Relaxed structures from a DFT study of atomic N adsorbed on bare GaP(110)

They can include metastable forms and reference structures, such as a clean host or a free molecule. Learned potentials proposed many of the starting structures, and made any amorphous part.

A slab (Ga30NP30, net moment 1 μB), relaxed in r2SCAN+rVV10 with the first 24 atoms held:
61
Lattice="11.5331 0 0 0 10.8735 0 0 0 25" pbc="T T F"
P 1.923 1.507 5
P 5.767 1.509 5
P 9.61 1.507 5
P 1.922 6.945 5.001
P 5.767 6.945 5
P 9.611 6.945 5.001
Ga 0 0.376 5.609
Ga 3.845 0.375 5.609
Ga 7.688 0.375 5.609
Ga 0 5.812 5.609
Ga 3.845 5.813 5.609
Ga 7.689 5.813 5.609
Ga 1.923 2.694 7.054
Ga 5.767 2.695 7.055
Ga 9.611 2.694 7.054
P 0 4.058 7.123
P 3.844 4.06 7.124
P 7.689 4.06 7.124
Ga 1.922 8.131 7.055
Ga 5.767 8.131 7.055
Ga 9.611 8.131 7.055
P 0 9.496 7.125
P 3.844 9.496 7.125
P 7.689 9.496 7.125
Ga 3.838 0.008 9.036
Ga 11.527 0.001 9.041
P 1.916 1.377 9.038
P 9.608 1.382 9.048
Ga 11.531 5.441 9.032
P 1.923 6.797 9.019
P 9.611 6.816 9.045
Ga 7.684 0.001 9.056
P 5.76 1.377 9.053
Ga 3.865 5.441 9.052
Ga 7.683 5.434 9.061
P 5.778 6.843 9.072
P 3.807 9.473 10.918
Ga 1.931 2.696 11.011
Ga 9.64 2.721 11.019
P 7.683 4.037 10.982
P 0.022 4.078 10.954
P 3.853 4.053 10.969
Ga 1.909 8.095 10.992
Ga 9.612 8.125 11.035
P 0.009 9.492 10.96
P 7.711 9.519 11.001
Ga 5.755 2.653 11.076
Ga 5.764 8.161 11.093
Ga 0.072 0.391 12.443
Ga 7.992 0.383 12.511
Ga 0.004 5.82 12.484
Ga 3.848 5.812 12.479
Ga 7.689 5.805 12.481
Ga 3.556 0.091 12.66
P 1.909 1.573 13.104
P 9.796 1.594 13.113
P 5.769 6.932 13.115
P 9.611 6.943 13.092
P 1.928 6.958 13.076
P 6.053 1.45 13.151
N 5.132 0.193 13.591
